Calculated properties

PBEsol+DMFT predicts that Ti2VMoSe8 (titanium vanadium molybdenum selenide) (space group Pmm2, #25) has a largest lasting moment of a d shell in the paramagnet of 0.396 μB, a largest instantaneous moment of a d shell of 1.858 μB and a mass enhancement of the quasiparticles of 1.320.
PBEsol+DMFT gives PdAgCuS4 (palladium silver copper sulfide) (space group Imma, #74) a largest lasting moment of a d shell in the paramagnet of 0.044 μB, a largest instantaneous moment of a d shell of 0.993 μB and a mass enhancement of the quasiparticles of 1.021.
PBEsol+DMFT predicts that ordered Zr0.2Ti0.8Se2 (space group P-3m1, #164) has a largest lasting moment of a d shell in the paramagnet of 0.062 μB, a largest instantaneous moment of a d shell of 1.462 μB and a mass enhancement of the quasiparticles of 1.083.
PBEsol+DMFT predicts that Hf1 Se3 Te1 V1 (space group Pm, #6) has a largest lasting moment of a d shell in the paramagnet of 1.347 μB, a largest instantaneous moment of a d shell of 2.155 μB and a mass enhancement of the quasiparticles of 2.319.